First-principles data

With r2SCAN meta-GGA, we obtain for the C–N complex (C_O–N_O) in monoclinic hafnium(IV) oxide (P2_1/c) (remark: a level of C_O–N_O may be missing) a lowest energy found relative to the nearest pair (charge -3, 3.64 Å apart) of -0.12 eV and a lowest energy found relative to the nearest pair (charge -3, 3.84 Å apart) of -0.15 eV.